Task: estimate the HSE result for Ca3GeO (space group Imma) (-1% uniaxial strain along [100]).
Answer: first-shell Ca bond distance (max.) 2.373 Å and mean transverse normal strain 0.167 %

Task: estimate the r²SCAN result for Ca4TeSF4 (space group Cmmm) (-1.2% uniaxial strain along [010]).
Answer: first-shell Ca bond distance (max.) 2.324 Å and mean transverse normal strain 0.258 %

Q: What does HSE give for Ca₂V₃O₈ (space group C2/m) (-0.75% biaxial strain parallel to (001))?
A: The first-shell Ca bond distance (max.) is 2.406 Å and the out-of-plane strain normal to (001) is 0.673 %.

Task: estimate the HSE result for CaNaAuGeS4 (space group C2) (-1.5% biaxial strain in the (010) plane).
Answer: first-shell Ca bond distance (max.) 3.608 Å and out-of-plane strain normal to (010) 1.025 %

Q: What does r²SCAN give for SrCaY₄O₈ (space group Amm2) (-2.4% biaxial strain parallel to (001))?
A: The first-shell Ca bond distance (max.) is 2.298 Å and the out-of-plane strain normal to (001) is 1.659 %.

Task: estimate the r²SCAN result for CaPdSn₂ (space group Cmcm) (2 GPa).
Answer: first-shell Ca bond distance (max.) 3.554 Å and relative change in volume ΔV/V_0 -2.869 %

Task: estimate the r²SCAN result for CaPb₂Te₃ (space group Immm) (ε_[010] = +0.5%, uniaxial).
Answer: first-shell Ca bond distance (max.) 3.263 Å and mean transverse normal strain -0.043 %

Q: What does r²SCAN give for CaRu₂S₅O (space group Cm) (ε_[100] = +2%, uniaxial)?
A: The first-shell Ca bond distance (max.) is 2.234 Å and the mean transverse normal strain is -0.719 %.